According to rev-vdW-DF2, CH3CH(CH3)OH adsorbed on Ir(111) precovered with 7.8 Cl per nm² (1.03 nm² cell) (remark: this method missed its lab check on clean surfaces; the layer rearranges into a higher form than its reference, and a lower one may exist; the search may have missed a lower arrangement of the layer) has a surface binding energy of the adsorbate, Eb (negative if bound) of -0.50 eV and a weakening of adsorption relative to the clean surface (positive if weaker) of 0.36 eV.